Computed values

BEEF-vdW gives Al$_{2}$In$_{3}$P$_{2}$N$_{2}$As (Pm) (remark: doubtful: it includes the strain energy of another functional's geometry) a ΔE$_{mix}$ vs. R3m In$_{3}$Al$_{2}$N$_{4}$As and R3m In$_{3}$Al$_{2}$P$_{4}$As of 94.20 meV per atom.

PET-OMAD-S (machine-learned potential) gives In3Al2PN3As (Pm) (remark: doubtful: the cell and its end members may not have kept one structure) a ΔE$_{mix}$ vs. R3m In$_{3}$Al$_{2}$N$_{4}$As and R3m In$_{3}$Al$_{2}$P$_{4}$As of 86.77 meV per atom.